Simulation summary

According to r2SCAN+rVV10, the reaction O-H* + SiH4 → O-SiH3* + H2 on methylated amorphous SiO2 as a model for SiOCH, with 2.8 Si–CH3 nm⁻² and 1.4 OH nm⁻² (1.45 nm² periodic slab model) (remark: one patch of a glass that a learned potential made; the slab may have a lower form) has a H-H separation at the saddle point (bond formed in the reaction) of 1.19 angstrom, a dTS(Si–O) of the bond formed in the reaction of 1.89 angstrom, an O–H separation at the saddle point for the bond that breaks of 1.10 angstrom, a Si–H separation at the saddle point for the bond that breaks of 1.70 angstrom, a lower bound on the imaginary frequency of the transition state of 1075 1/cm and a zero-point energy correction to the transition-state energy relative to the separated reactants of -0.04 eV. According to DD-PBE0 on HSE06 geometries, O on N's site in BN (space group F-43m) (charge 0, spin 1/2, about Td symmetry, nucleus: B with 3 N at 1.53 Å and 1 O at 1.65 Å, with the most spin, mean of 4 alike) (remark: this charge is never the stable one; may not be the lowest state of this charge; not fully relaxed; the cell is far too small for this state) has a ¹¹B isotropic HFCC of 3.66 MHz, a b(¹¹B) (A∥ = a + 2b) of 2.80 MHz, a nuclear quadrupole coupling constant of ¹¹B of 2.14 MHz and an integrated spin magnetization in the atom's Voronoi volume of 0.036 electrons. According to BEEF-vdW on rev-vdW-DF2 geometries, an ordered monolayer of the thiol C4H10S (R-SH → RS* + H*, R = butyl, H* on a surface anion) on TiO2(101) (anatase, clean surface) (2.58 molecules/nm², 1 per cell) (remark: this kind of calculation missed its lab check; such changes were mostly too negative; protons moved, so the layer isn't quite the equation's product) has a WF shift vs. uncoated substrate (flat-band vacuum-level step) of -1.32 eV. According to ωB97M-V/SMD//B3LYP-D4, the aqueous cleavage of the Al-N bond of [Al(OH)3-NH2]⁻ (a cluster model of AlN in an alkali) by HCl (3 further explicit waters, etchant at 1 mol/L, its parts already together, a path on which the metal first binds the new group) (remark: this method missed its lab check; the change with temperature is unreliable; the metal has fewer neighbors than in many solids, so may react far more easily than its film; the metal may hold too few waters; ωB97M-V's barriers on metals are below measured ones) has an activation free energy at 80 °C (largest rise from the reactants or any earlier minimum) of 39.5 kJ/mol and a log10 of the Eyring rate constant per bond (s⁻¹) at 80 °C and 1 M preassociated etchant of 7.0. At the ωB97M-V/SMD//B3LYP-D4 level, the aqueous cleavage of the Si-H bond of Si(SiH3)(NH2)(OH)-H (a cluster model of silicon with nitrogen) by HF (microsolvated by 3 extra waters, 1 mol/L etchant, associative route) (remark: this method missed its lab check; the change with temperature is unreliable; probably overstates the barrier, as another protonated group would leave first) shows a ΔG‡ at 80 °C (maximum rise in G from the reactants or any prior on- or off-path minimum) of 99.5 kJ/mol and a log10 of the reaction rate per bond in 1/s from the Eyring equation at 80 °C with 1 M etchant of -1.9. According to r2SCAN + spin-orbit coupling + Boltzmann transport, CaPt5 (space group P6/mmm, #191) (remark: the same calculation in r2SCAN missed its lab check) has a phonon-limited electrical resistivity along a at 373 K of 35.7 μΩ-cm, a ρc(373 K), phonon-limited of 24.1 μΩ-cm and a direction-averaged phonon-limited resistivity at 373 K of 30.8 μΩ-cm. At the r2SCAN with HSE06 band edges level, boron at an interstitial site (B_i) in alpha-silicon nitride (remark: a lower state may be missing; such peaks were too low in GaN) shows an Eem (radiative h⁺ capture, initial charge -1) of 2.75 eV. According to r2SCAN on PBEsol geometries, randomly distributed substitutional Al on Ti sites in titanium trialuminide (space group I4/mmm, #139) (D0₂₂-type, defect concentration 12% on the titanium sublattice, 3.1 per 100 sites overall) has a N(EF) of 0.42 states/(eV atom). At the r2SCAN ΔSCF on r2SCAN+rVV10 geometries level, an N atom (bonded to 2 C and Hf) of intact adsorbed Hf(NMe2)4 on clean (0001) surface of ruthenium (surface coverage 0.99 nm⁻²) (remark: not checked against measurements; the hole is probably overscreened in this small cell; a charge-transfer final state, so the main line may lie higher) shows a N 1s core-electron binding energy shift (ΔCEBE) from N attached to 2 C and one Hf in an isolated Hf(NMe2)4 molecule after adding the work function of the surface without adsorbate of 0.12 eV and a final-state (screening) part of the N 1s shift (relative to N bonded to 2 C and Hf in gaseous Hf(NMe2)4, after adding the adsorbate-free surface's work function) of -1.62 eV. At the r2SCAN+rVV10 level, adsorbed TaF5 on unpassivated Ge(100) with a p(2×2) buckled-dimer reconstruction (0.78 intact molecules per nm²) shows a net atoms-in-molecules (Bader) charge on the adsorbate of -0.34 e and a vacuum energy level shift on adsorption of 0.40 eV. According to scalar-relativistic CCSD(T), a free pair of neutral helium and cobalt atoms (different orbitals for different spins, lowest state found) (remark: unlike r2SCAN's) has a net number of unpaired spins at a separation of 1.4 Å of 1. At the HSE level, an N dangling bond (backed by three Ga) with added H near the interface of SiO2 on the polar faces of GaN (1.1 Å deep in GaN, interface 2, N-face (000-1) GaN/SiO2) (remark: one site in one model; shallow levels aren't counted; a lower structure may be missing) shows a thermodynamically stable charge state for all Fermi levels in the GaN gap of 0.00 e. At the r2SCAN+rVV10 level, a single Ru adatom on Mo(110) with Ga in a quarter of its top layer (remark: the added element's arrangement is assumed) shows a distance to the closest Mo atom at the transition state for the easiest surface hop of 2.20 angstrom, a height above the topmost atom of the clean surface at the saddle point of the lowest-barrier hop of 1.54 angstrom, a Bader partial charge at the lowest-barrier hop's transition state of -0.49 e and an adatom spin moment magnitude (Hirshfeld) at the lowest-barrier hopping saddle point of 0.40 Bohr magnetons. At the CCSD(T)//ωB97X-D3(BJ) level, the gas-phase ion-pair formation e⁻ + BiF4 → BiF3⁺ + F⁻ + e⁻ (remark: not checked against measurements) shows a thermochemical threshold at 0 K of 9.99 eV. According to RPBE ΔSCF on r2SCAN+rVV10 geometries, a Cl atom (bonded to Ta) of intact adsorbed TaCl5 on clean (111) surface of rhodium (surface coverage 1.01 nm⁻²) (remark: its lab check passed, but had no case like this; a charge-transfer final state, so the main line may lie higher) has an EB(Cl 2p3/2) (EF = 0, calibrated to one experimental line) of 197.82 eV. According to scalar-relativistic MP2, an isolated pair of neutral Tc and Ru atoms (lowest electronic state found, spin-unrestricted) (remark: less sure, as one determinant describes the pair poorly; unlike r2SCAN's) has a net number of unpaired spins at a separation of 2 Å of 1. According to optB88-vdW//r2SCAN+rVV10, the reaction C3H9OSi* + H2O → C3H10OSi + OH* at a full inhibitor layer of (dimethylamino)trimethylsilane (bound by SiMe3(NMe2) + H* → SiC3H9* + C2H7N; 2.7 per nm²) on a-Al2O3 with a surface OH coverage of 7.2 per nm² (1.11 nm² periodic slab model) (remark: r2SCAN+rVV10 missed its lab check on layers' densities and losses; a higher saddle may lie on the way; one patch of a glass that a learned potential made; other bonds change too; the slab has a lower form) has a barrier height measured from the adsorbed state of 1.28 eV and an energy of the transition state with respect to the separated reactants of 0.47 eV. At the LAK on r2SCAN geometries level, an In atom (bonded to 6 O; 2.75 Å from the defect) at interstitial H (charge +1; as a hydroxyl; nearest metals In at 2.5 Å, In at 2.6 Å, Ga at 2.6 Å, In at 2.6 Å and In at 2.7 Å) in amorphous InGaO_x (In/Ga = 2/1) (remark: such values missed their lab check, which had only other elements; a learned potential made the glass) shows a C_Q(¹¹⁵In) of -53 MHz. According to LAK on r2SCAN geometries, an O atom (bonded to 3 In; 3.52 Å from the defect) at an O vacancy (charge 0; the missing O was bonded to 3 In and 1 Ga; nearest metals In at 2.1 Å, In at 2.1 Å, Ga at 2.2 Å, In at 2.4 Å and In at 2.6 Å) in amorphous In-Ga-Zn-O (In:Ga:Zn = 3:1:1) (remark: such values missed their lab check; a learned potential made the glass; it may ionize in a larger cell) has a ¹⁷O C_Q of 4.66 MHz. According to LC-ωPBE-D3(BJ)/SMD//B3LYP-D4 with no outer waters, the aqueous conversion of [La(C6H5O7)(H2O)6] (tricapped trigonal prismatic, singlet, ligand bound by 3 carboxyl O, protonated at alcohol O) to [La(C6H5O7)(H2O)5] (dodecahedral, singlet, ligand bound by 1 alcohol OH and 2 carboxyl O, protonated at coordinated alcohol O) (balanced by liquid water; ligand, in any protonation state: citrate) (remark: not checked against measurements) has a standard free energy change ΔG° at 25 °C of -23.6 kJ/mol. At the ωB97X-D3(BJ) level, gaseous AlMe2(NEt2)⁺ (doublet, cation of: (diethylamido)dimethylaluminium) shows a distance between the central Al atom and a coordinating C atom of 1.925 angstrom, an Al–N interatomic distance of 1.942 angstrom, a θ(C–Al–C) of 136 ° and a θ(C–Al–N) of 112 °. According to RPBE//rev-vdW-DF2, PO* → O* + P* on Al/Co-terminated CoAl(110) (remark: not checked against measurements) has a reaction energy relative to isolated adsorbed species, without coadsorbate interactions of -0.22 eV. At the r2SCAN+rVV10//rev-vdW-DF2 level, Al(N(CH3)2)2Cl → Al(N(CH3)2)Cl + N(CH3)2 (all species adsorbed, RhAl(110), Al/Rh termination) (remark: this method puts whole depositions too far uphill) shows a reaction energy relative to isolated adsorbed species, without coadsorbate interactions of 0.07 eV. According to transition-state theory on optB88-vdW//r2SCAN+rVV10, the reaction O-H* + HfCp2Me2 → O-Hf(C5H5)2Me* + CH4 (HfCp2Me2 = bis(cyclopentadienyl)dimethylhafnium) at a full inhibitor layer of aniline (bound by aniline + OH* → C6H6N* + H2O; 4.2 per nm²), less one molecule per cell, on amorphous HfO2 with 6.7 OH per nm² (1.19 nm² cell, gas at 10 Pa) (remark: not checked against measurements; a surface atom is drawn up, over an unknown barrier; one patch of a glass that a learned potential made; with estimated vibrations) has a log10 of the net rate per site in s⁻¹ at 150 °C, for this reaction in the absence of competing ones of -14.6, a log10 of the net rate per site in s⁻¹ at 250 °C, for this reaction in the absence of competing ones of -12.3 and a log10 of the net rate per site in s⁻¹ at 350 °C, for this reaction in the absence of competing ones of -10.8. At the HSE06-D3(BJ)//r2SCAN+rVV10 level, the etch step (*Si)3Si(OH) + HCl(g) → (*Si)3SiCl + H2O(g) (HCl replacing OH) on (111)-oriented Si with 100% of its top-layer atoms carrying one OH apiece (lateral cell size: 1.15 nm²) (remark: its k-points omit Γ, so the gap may be too wide; the saddle covers only a later part of the step) shows a calculated energy gap Eg of the thin slab with its surface states at the transition state of 1.75 eV. At the HSE06 on r2SCAN geometries level, an O atom (bonded to 3 In; to 4 In without the defect; 2.39 Å from the defect) at an O vacancy holding one H (charge +1; as H on metal; the missing O was bonded to 3 In and 1 Zn; nearest metals In at 1.9 Å, In at 2.5 Å, In at 2.5 Å, Zn at 2.6 Å and In at 3.3 Å) in amorphous In-Ga-Zn-O (In:Ga:Zn = 5:1:3) (remark: such values missed their lab check; a learned potential made the glass; includes a lasting rearrangement of the glass) shows a ¹⁷O C_Q of 4.60 MHz. At the optB88-vdW level, the SiI4/C54-TiSi2(001) adsorption system with a bare substrate (coverage 0.64 per nm², reacted: split into Si (on Si and Ti) and 4 × I (on Ti), 4 I-Si bonds opened) (remark: not checked against measurements; the thin slab distorts; the surface is metastable, as it has a lower form; other products may be lower) shows an adsorption energy with surface reaction, referenced to the gas-phase molecule (exothermic negative) of -6.47 eV. At the PBE0-D3(BJ)//ωB97X-D3(BJ) level, the gas-phase ion-pair formation e⁻ + n-C4F9 → CF3CF2CF2CF⁺ (rearranged) + F⁻ + e⁻ (parent molecule: nonafluorobutyl radical) (remark: not checked against measurements) shows a thermochemical threshold at 0 K of 10.85 eV. At the HSE level, Mg on Ga's site next to a vacancy of Ga in wurtzite GaN (space group P63mc) (charge -1, spin 3/2, about C1 symmetry, nucleus: Mg with 4 N at 2.01 to 2.06 Å, part of the defect, 2.01 Å from the atom with the most spin) (remark: the isotropic part lacks core polarization) shows an isotropic HFCC of magnesium-25 of 1.22 MHz and a magnesium-25 anisotropic HFCC b defined by A∥ = a_iso + 2b of -0.14 MHz. At the ωB97M-V//ωB97X-D3(BJ) level, the gas-phase bond fission of CH3CHFCH3 yielding CH3CFCH3 + H (parent molecule: 2-fluoropropane) (remark: not checked against measurements) shows a bond cleavage energy at 0 K of 4.12 eV. According to r2SCAN+rVV10, a wurtzite-phase Al0.75Sc0.25N (0001) layer between two grounded Zr-terminated ZrN (111) contacts (ZrN in the rock-salt structure constrained to the film's in-plane cell, ordered alloy 8 cationic layers thick with minority cations along zigzag chains, one domain, sharp interfaces, polarization directed away from the electrode next to the first layer) (remark: not checked against measurements) has a DOS at the Fermi level in cation layer 1 of 0.087 per eV per cation, a DOS at the Fermi level in cation layer 2 of 0.012 per eV per cation, a DOS at the Fermi level in cation layer 3 of 0.0021 per eV per cation, a DOS at the Fermi level in cation layer 4 of 0.00026 per eV per cation, a DOS at the Fermi level in cation layer 5 of 0.00016 per eV per cation and a DOS at the Fermi level in cation layer 6 of 0.00093 per eV per cation. At the r2SCAN-D4//ωB97X-D3(BJ) level, the gas-phase dissociative electron attachment e⁻ + Hdmpd → (CH3)2CCHCCH2⁻ + CH3 (parent molecule: 2,4-dimethyl-1,3-pentadiene) (remark: not checked against measurements) shows a thermochemical threshold at 0 K of 2.86 eV.